Calculations on Cd substituting for In in RuIn2 (P4/mmm) (1 in 16) with vdW-DF3-opt2 (remark: doubtful: it includes the strain energy of another functional's geometry) yield a substitution energy of 0.2 eV.
With rev-vdW-DF2, we obtain for monoclinic TiBrClI (P21/m) a mean distance from Br to its 2 nearest neighbours of 2.572 Å and a mean distance from Cl to its 2 nearest neighbours of 2.405 Å.
With r2SCAN+rVV10, we obtain for a (010) slab of monoclinic MgMnF4 (C2/c) (10.8 Å thick) an electron affinity of 2.9 eV.
With r2SCAN+D3(BJ), we obtain for a sheet of PtSn2Nb2S10 (Cm) (2 layers) an electron affinity of 5.8 eV.
Calculations on a neutral vacancy on the Ag sublattice (V_Ag) in tetragonal AuAg2Sn (P4/mmm) (32-site supercell) with vdW-DF-cx yield a density of states within about 0.4 eV of the Fermi level of 0.325 states/eV per atom.
With DFT (PBEsol), we obtain for As substituting for Zn (site 1 of 8) in ZnS (P3m1) (1 in 24) a net spin moment of the cell of 1 μB and a largest spin moment on one atom of 0.317 μB.
Calculations on a neutral vacancy on the S sublattice (V_S) (next to 6 Pb) in rhombohedral PbSnSSe (R3m) (32-site supercell) with DFT (r2SCAN) yield a computed gap between filled and empty levels of 0.000 eV.
Calculations on tetragonal RbHI2 (I4/mcm) with DFT (PBEsol) yield a formation energy of -0.9 eV per atom.
Calculations on a (110) slab of tetragonal Ta2W2VC5 (I4/mmm) (4.4 Å thick) with DFT (r2SCAN) yield a surface energy of 1.5 J/m².
With SOGGA, we obtain for a (100) slab of tetragonal aluminum antimonide (P42/mnm) (11.2 Å thick) an ionization energy of 4.9 eV. In experiments on AlSb (F-43m), the ionisation energy is 5.2 eV.
With WC, we obtain for a (0001) slab of rhombohedral FeCu2Al4 (R-3m) (6.6 Å thick) a magnetic moment of 0.1 μB per atom.
Calculations on a neutral vacancy on the Ag sublattice (V_Ag) in orthorhombic Cs3AgF4 (Immm) (32-site supercell, all Δμ = 0 relative to the elemental phases) with DFT (PBEsol) yield a formation energy of 0.2 eV.
With DFT (PBEsol), we obtain for a Ti substitutional on Y (Ti_Y) in tetragonal Y2ScGa9 (P4/mmm) (1 of 4 replaced) a lattice constant a of 4.113 Å, a lattice constant c of 12.34 Å, a mean distance from the doped site to its 12 nearest neighbours of 2.861 Å and a change in volume per atom of -3.214 %.
Calculations on a C substitutional on N (C_N) (site 6 of 7) in monoclinic In4Ga3N7 (Cm) (1 of 21 replaced) with DFT (PBEsol) yield a substitution energy of 3.1 eV.
Calculations on neutral interstitial O (O_i) in orthorhombic Ga3Al2B3P8 (P222) (32-site supercell) with hybrid DFT (HSE06) yield a computed widest gap near the Fermi level of 1.743 eV and a computed gap between filled and empty levels of 1.743 eV.
With DFT (r2SCAN), we obtain for orthorhombic Au2CuAgIn4Te8 (Amm2) a mean distance from Ag to its 4 nearest neighbours of 2.760 Å.
Calculations on tetragonal La2Rh4ZnGa3 (P-4m2) with HISS yield a density of states within about 0.4 eV of the Fermi level of 0.357 states/eV per atom.
Calculations on an Al substitutional on Sn (Al_Sn) (site 6 of 7) in orthorhombic Sn7Ge2Si5 (Imm2) (1 of 14 replaced) with WC (remark: doubtful: it includes the strain energy of another functional's geometry) yield a substitution energy of 0.0 eV.
With r2SCAN+SOC, we obtain for a (001) slab of orthorhombic WIr2Al8 (Immm) (16.5 Å thick) a density of states within about 0.2 eV of the Fermi level of 0.330 states/eV per atom.
Calculations on a Co substitutional on Fe (Co_Fe) (site 2 of 2) in tetragonal UFe8Al4 (I4/mmm) (doped with 12.5% cobalt) with DFT (PBEsol) (remark: doubtful) yield a density of states within about 0.4 eV of the Fermi level of 1.081 states/eV per atom, a spin polarisation near the Fermi level of -19.47 % and a largest spin moment on one atom of 1.772 μB.
With PET-OMat-S (machine-learned potential), we obtain for monoclinic VB3 (C2/m) a bulk modulus of 257 GPa.
With hybrid DFT (HSE06), we obtain for cubic ordered V3Te0.5Se0.5 (Pm-3) a volume of 13 Å³ per atom.
With DFT-LDA, we obtain for Co21B6Sn2 (Fm-3m) (remark: doubtful: it includes the strain energy of another functional's geometry) a formation energy of -0.3 eV per atom.
Calculations on a (100) slab of tetragonal AgInGeO4 (I-4) (10.8 Å thick) with SOGGA yield an ionization energy of 7.0 eV.